Simulation summary

Ga-Zn-O in the amorphous phase (Ga:Zn at. ratio 2:1), Ga atom (with a share of the trapped electrons; neighbours O at 1.84, 1.91 and 1.95 Å; nearest metal Ga at 2.52 Å; 1.59 Å from the defect) at an O vacancy (charge 0; the missing O was bonded to 2 Ga and 1 Zn; nearest metals Ga at 1.5 Å, Ga at 1.6 Å, Zn at 2.4 Å, Zn at 3.1 Å and Ga at 3.2 Å) by r2SCAN (remark: a learned potential made the glass) → gain of s electrons in the atom's sphere (relative to the same atom without the defect) 0.07
Mo [Im-3m], cleavage through a sheet of Hf on Mo sites in the (100) plane, 2.52 Hf per nm² or 1 per 4 primitive cells of the plane, neutral cell, cut between atomic planes 1.58 Å apart by PBEsol on rescaled r2SCAN geometries (remark: the same calculation in r2SCAN missed its lab check; may be of another magnetic state) → change in the relaxed work of separation per Hf atom (its segregation energy from the crystal to the new surface, negative if it embrittles) -0.76 eV, relative change in the relaxed work of separation (from the pure crystal's) -4.4 %